Simulation summary

1. Ni5Cu in P-6m2, +1.5% biaxial strain in the (0001) plane: DFT (LDA) electronic density of states near the Fermi level (within about 0.2 eV) 1.721 states/eV per atom, spin polarization P close to the Fermi level -77.36 %, maximum atom-resolved spin moment 0.635 Bohr magnetons, magnetocrystalline anisotropy per atom (positive favours an easy axis over an easy plane) 0.005 meV/atom, Ku 0.075 MJ/m³, atomic orbital magnetic moment (most magnetic element) 0.045 Bohr magnetons
2. TiVPd10 in C2/m: PBEsol+DMFT highest long-lived on-site d-electron moment in the paramagnetic (PM) phase 1.261 Bohr magnetons, largest instantaneous d-electron local moment 2.217 Bohr magnetons, quasiparticle mass enhancement 1.621
3. TiZnAl in P63/mmc, hexagonal, -2% uniaxial deformation along [1-100]: DFT (LDA) E(ε) − E(0) 4.288 meV/atom, uniaxial stress σ (positive in tension) -4.612 GPa
4. HfVSnS6 in P3m1, trigonal, antiferromagnetic order between adjacent (10-10) planes: DFT (LDA) (remark: doubtful: it includes the strain energy of another functional's geometry) energy difference E − EFM (reference initialized as FM) 75.02 meV per V atom
5. Ba3Ge2Si2 in Immm, orthorhombic, at 4.5 gigapascals: DFT-r2SCAN cell volume per atom 26.8 Å³/atom
6. Pt2NiCo3 in C2/m, monoclinic: DFT-PBEsol lowest Γ-point phonon frequency excluding acoustic modes (imaginary reported as negative) 105.0 1/cm
7. CuAl2AsSe2 in I-4m2, tetragonal: DFT-HSE06 (remark: doubtful: it includes the strain energy of another functional's geometry) formation enthalpy -0.74 eV/atom
8. Hf3Zr2VN6 in P3m1, trigonal, (0001) in-plane biaxial strain of +2%: DFT-r2SCAN cell volume per atom 11.6 Å³/atom
9. lead metaborate in Cccm, orthorhombic: SCAN threshold energy for strong absorption (10 per micrometer) 3.469 eV, optical reflectivity at a wavelength of 589 nm 11.58 %, index of refraction n for 589 nm light 2.031, optical extinction coefficient at a wavelength of 589 nm 0.000, index of refraction n for 193 nm light 2.408, optical extinction coefficient at a wavelength of 193 nm 0.903
10. Sr4GaSi3 in Pmm2, orthorhombic: MS-B86bl electronic density of states near the Fermi level (within about 0.2 eV) 0.282 states/eV per atom
11. ScInAl2N4 in Cmmm, orthorhombic, at 6 gigapascals: DFT-PBEsol cell volume per atom 10.1 Å³/atom
12. Ga6AlN2As5 in Cm, monoclinic, -3.6% uniaxial deformation along [010]: PET-OMAD-S (machine-learned potential) cell volume per atom 18.5 Å³/atom